First-principles data

r²SCAN gives Br migration by the interstitial mechanism in Mo [Im-3m] (at the highest saddle for diffusion in three dimensions, Br next to 5 Mo, host Mo displaced off the lattice sites) a lower Br vibrational frequency ħω normal to the jump path in a rigid host lattice of 32 meV and a ħω of Br (stiffer of two modes perpendicular to the path, fixed host) of 40 meV.
ωB97M-V/SMD//B3LYP-D4 gives the aqueous Si–O cleavage intermediate of Si(OH)$_2$F-OSiH$_3$ (cluster model for SiO$_2$) with HF$_2$⁻ as the attacking species (3 further explicit waters, etchant at 1 mol/L, associative path; at this point: adduct) a Wiberg bond index of the Si–O bond to the leaving group of 0.68, an intrinsic atomic orbital (IAO) charge on the Si center of 1.95 e and an IAO-derived partial atomic charge on the O being displaced of -1.02 e.
RPBE//rev-vdW-DF2 predicts that the elementary step cyclo[CCCH$_2$CH$_2$CH(O)CHCH$_2$CH$_2$]* → cyclo[CCCH$_2$CH$_2$CCH(O)CH$_2$CH$_2$]* + H* on the Ir(211) surface (remark: not checked against measurements) has a reaction energy at infinite separation of the adsorbed species of 0.51 eV.
scalar-relativistic Hartree-Fock gives an isolated pair of neutral Ne and Tc atoms (lowest electronic state found, relative to the separate atoms) (remark: not checked against measurements) an interatomic potential energy U(r) at r = 1.8 Å of 3.332 eV, an interatomic potential energy U(r) at r = 2 Å of 1.778 eV, an interatomic potential energy U(r) at r = 2.2 Å of 1.054 eV, an interatomic potential energy U(r) at r = 2.4 Å of 0.669 eV, an interatomic potential energy U(r) at r = 2.6 Å of 0.438 eV and an interatomic potential energy U(r) at r = 2.8 Å of 0.288 eV.
HSE gives an Y-for-Al substitution in wurtzite AlN (ground-state configuration in each charge state) (remark: not checked against measurements) a defect level E(+1/0) − E$_v$, hydrostatic strain with ΔV/V₀ = -1.5% of 0.109 eV, a defect level E(+1/0) − E$_v$, hydrostatic strain with ΔV/V₀ = +1.5% of 0.099 eV, an ε(+1/0) − E$_{VBM}$ at -2% biaxial (001) strain of 0.297 eV, a defect level E(+1/0) − E$_v$ in the most stable orientation, uniaxially stressed along [100] to -1% strain of 0.151 eV and a defect level E(+1/0) − E$_v$ in the most stable orientation, uniaxially stressed along [100] to +1% strain of 0.074 eV.
r²SCAN+rVV10 with PBEsol's Born charges and ε∞ gives perovskite BaTiO$_3$ with 5 Ti replaced by Sn in a supercell of 8 formula units (one quasi-random cell, stress-free, space group Amm2, pseudocubic axes a ≤ b ≤ c, single domain at 0 K and fixed strain) (remark: not checked against measurements) an a-axis large-signal dielectric constant κ for a ±1 MV/cm field swing of 26.3, an electric-field-induced polarisation in the a direction at 1 MV/cm of 2.24 μC/cm² and an energy storage density at 1 MV/cm along the a axis of 1.12 J/cm³.
GGA-PBEsol gives a single Rh adatom on Ru(0001), with a quarter layer of O in hcp hollows (2×2) (unreacted with the surface) (remark: the same calculation in r2SCAN+rVV10 missed its lab check) an adatom binding energy E$_b$, free-atom reference (positive = bound) of 4.87 eV.
r²SCAN+rVV10 gives the etch step *Hf + *OH + HCl(g) → *Hf-Cl + H2O(g) (HCl turning OH into H2O; once the site has reacted with 1 HCl) on clean m-HfO$_2$($\bar{1}$11) (surface area of 1.31 nm² per cell) a hafnium-chlorine distance in the transition-state geometry, for the bond that forms of 2.82 Å, an oxygen-hydrogen distance in the transition-state geometry, for the bond that forms of 1.60 Å, a Cl-H separation at the saddle point (bond broken in the reaction) of 1.36 Å, an O–Hf distance at the saddle point, shorter of two bonds broken by the reaction of 2.19 Å, a r‡(O-Hf), longer of two cleaved bonds of 2.26 Å and a lower bound on the imaginary-mode wavenumber of the transition state of 114 cm⁻¹.
PBE0-D3(BJ)//ωB97X-D3(BJ) predicts that the formation of the AsH$_3$⁺/GaH$_3$⁻ ion pair in electron collisions with free GaH$_3$(AsH$_3$) molecules (remark: not checked against measurements) has an E$_{th}$ (thermochemical, 0 K) of 9.77 eV.
r²SCAN with a full core hole gives an O atom (neighbours In at 2.13 Å (which has 6 O), In at 2.20 Å (6 O), In at 2.25 Å (6 O), In at 2.30 Å (6 O)) in amorphous mixed oxide of indium, gallium and zinc in the atomic proportions 5:1:6 (lower-energy rearrangement of defect-free quenched sample 3, with a broadening of 1 eV, photon energies calibrated to the peak measured for ZnO) (remark: such values missed their lab check; a learned potential made the glass) an O K-edge absorption threshold (taken at a cross-section of 0.25 Mb) of 531.62 eV, an E$_{centroid}$ (O K-edge XAS, 528–548 eV) of 537.89 eV, an O K-edge NEXAFS peak position (1st of 3) of 533.1 eV, an O K-edge photoabsorption peak location (no. 2 of 3) of 535.6 eV and an energy of the 3rd of 3 absorption maxima at the oxygen K edge of 537.8 eV.
PBE0-D3(BJ)//ωB97X-D3(BJ) predicts that the gas-phase dissociation Rh(MeCp)(C2H4) → Rh(C2H4) + MeCp (remark: not checked against measurements) has a BDE at 0 K of 3.14 eV.
r²SCAN+rVV10 predicts that the band of the bend of GeH bonded to three Si (2 modes per cell) at the reacting site after the step GeH4(g) → GeH3* + H* (at neighbouring atoms of two dimers in one row (bare Ge and bare Ge)) on bare Si(001)-2×1 (in-plane cell area of 2.4 nm²) (remark: the product may have lower forms) has an ω$_{harm}$ (lowest mode of the band) of 570 cm⁻¹ and a highest harmonic frequency in the band of 576 cm⁻¹.